Simulation summary

GeSi3TaZr3 (Pmm2) by DFT-PBEsol -> atomic volume 17.3 A^3/atom
Cu4NH (P-43m), +2.4% biaxial strain in the (001) plane by PBE+D3 -> atomic volume 10.9 A^3/atom